First-principles data

With r2SCAN+rVV10, we obtain for GeS(100) [Pnma] with a BaSe₃(101) [P4̄2₁m] overlayer, lattice match 2 an interfacial work of separation of 0.393 J m-2, a minimum distance across the interface d_min of 2.97 Å and an interfacial dipole of -0.0941 eV. With r2SCAN+rVV10, we obtain for CuGaSe₂(101) [I4̄2d] with a TiCoSb(110) [F4̄3m] overlayer an interfacial work of separation of 1.35 J m-2, a minimum distance across the interface d_min of 2.28 Å and an interfacial dipole of -0.520 eV. Calculations on Im-3m Ta(110) on Pm-3m SrTiO3(100) with r2SCAN+rVV10 yield a minimum distance across the interface d_min of 2.11 Å and an interfacial dipole of 0.912 eV. Calculations on an Au/BP(110) stack with r2SCAN with HSE06 band edges (remark: this method failed a lab check: a barrier's change between two contacts on one III–V crystal; this method failed a lab check: a barrier's change between two nitrides or other such compounds on Si or Ge) yield an n-type barrier height of 1.14 eV and a p-type barrier height of 0.803 eV. Experiment gives Au on BP a Schottky barrier for holes of 0.87 eV (300 K, p-type, atomically clean surface, photoresponse). With DFT (r2SCAN), we obtain for the Au₃Ga/a-HfO₂ interface (remark: a learned potential made the glass) a vacuum WF of the gate electrode with the dielectric removed of 4.66 eV and an unrelaxed W_sep of 1.03 J m-2. Calculations on Pm-3m YZn(111) on P63/mmc Cr2AlC(0001), fit 2 with r2SCAN+rVV10 yield an interfacial work of separation of 3.38 J m-2, a minimum distance across the interface d_min of 2.48 Å and an interfacial contact potential of -1.00 eV. Calculations on Fm-3m Ir(110) on Pnma GdAlO3(001) with r2SCAN+rVV10 (remark: this method failed a lab check: work of separation) yield an interfacial work of separation of 2.18 J m-2. Calculations on 1L-PdS₂ in contact with Mg(0001) with r2SCAN+rVV10 with HSE06 band edges (remark: the sheet didn't stay whole; this method failed a lab check: a barrier's change between two contacts, against spectra) yield an n-type barrier height of 0.659 eV and a p-type barrier height of 1.58 eV. With r2SCAN+rVV10, we obtain for AgCu₂PS₄(110) [Pmn2₁] with a HfRu(100) [Pm3̄m] overlayer a minimum distance across the interface d_min of 2.48 Å and an interfacial dipole of -0.243 eV. With r2SCAN+rVV10, we obtain for Fm-3m Ir(110) on P-4m2 InGaP2(112) [zincblende (110)], fit 3 a minimum distance across the interface d_min of 2.27 Å and an interfacial dipole of 0.0690 eV. With r2SCAN+rVV10, we obtain for Pbcn AlTaO4(010) on P63mc AlN(10-10) an interfacial work of separation of 2.92 J m-2, a minimum distance across the interface d_min of 1.82 Å and an interfacial dipole of -0.944 eV. With r2SCAN+rVV10 with HSE06 band edges, we obtain for I-42d AgGaS2(101) on I4/mcm TlInSe2(211) a barrier height for holes going from the film to the substrate of -1.11 eV and a barrier height for electrons going from the substrate to the film of 0.216 eV. Calculations on RuAs₂(010) [Pnnm] with a SrGa₄O₇(100) [C2/c] overlayer with r2SCAN+rVV10 with HSE06 band edges yield a barrier height for holes going from the film to the substrate of -2.41 eV and a barrier height for electrons going from the substrate to the film of 0.970 eV. Calculations on Cu(100) [Fm3̄m] with a Ta(110) [Im3̄m] overlayer, lattice match 2 with r2SCAN+rVV10 yield an interfacial work of separation of 3.93 J m-2, a minimum distance across the interface d_min of 2.51 Å and an interfacial contact potential of 0.340 eV. Calculations on the (011̄2) surface plane of rhombohedral Lu₄Mg₃O₉ in #155 with DFT (r2SCAN) yield a surface energy γ of 1.18 J m-2. With r2SCAN+rVV10, we obtain for ZrGeTe₄(010) [Cmc2₁] with a BaO₂(001) [I4/mmm] overlayer an interfacial work of separation of 0.212 J m-2, a minimum distance across the interface d_min of 2.86 Å and an interfacial dipole of -0.322 eV. Calculations on the In₀.₅₆₂₅Ga₀.₄₃₇₅As/In₀.₆₈₇₅Ga₀.₃₁₂₅As₀.₅P₀.₅ interface (substrate: InP(001)) with HSE06 + spin-orbit coupling yield a barrier height for electrons going from the first layer to the second layer of 0.165 eV, a barrier height for holes going from the first layer to the second layer of 0.180 eV, a theoretical band gap of the first layer of 0.601 eV and a theoretical band gap of the second layer of 0.945 eV. With r2SCAN+rVV10 with HSE06 band edges, we obtain for CuBSe₂(110) [I4̄2d] with a MoTe₂(0001) [P6₃/mmc] overlayer a barrier height for holes going from the film to the substrate of 0.482 eV and a barrier height for electrons going from the substrate to the film of -0.654 eV. Calculations on LaSb₅O₁₂(101̄4) [R3̄m] with a Cu(110) [Fm3̄m] overlayer with r2SCAN+rVV10 (remark: this method failed a lab check: work of separation) yield an interfacial work of separation of 1.25 J m-2. Calculations on Mg(0001) [P6₃/mmc] on MgSiAs₂(110) [I4̄2d] with r2SCAN+rVV10 with HSE06 band edges (remark: this method failed a lab check: a barrier's change between two metals on one substrate) yield an n-type barrier height of 0.543 eV and a p-type barrier height of 1.21 eV. Calculations on bilayer LaTe₃ with r2SCAN+rVV10 yield an interlayer normal stiffness of 46.3 GPa/nm, a k_s of 12.3 GPa/nm and a van der Waals gap (nucleus to nucleus) of 3.77 Å. With DFT (r2SCAN), we obtain for the Au₃Sr/a-HfSiO₄ interface (remark: a learned potential made the glass) a vacuum WF of the gate electrode with the dielectric removed of 2.38 eV and an unrelaxed W_sep of 1.40 J m-2. Calculations on the KMgF₃(110) (cubic perovskite structure)–In(101) interface with r2SCAN+rVV10 (remark: this method failed a lab check: a work of adhesion's change between two substrates) yield an interfacial work of separation of 0.340 J m-2, a work of adhesion (limited to the metal's work of cohesion) of 0.341 J m-2 and a contact angle of 110 degrees. With r2SCAN+rVV10, we obtain for AuBr(001) [P4₂/ncm] with a BaTiO₃(110) [P4mm] overlayer an interfacial work of separation of 0.267 J m-2, a minimum distance across the interface d_min of 3.09 Å and an interfacial dipole of 0.186 eV.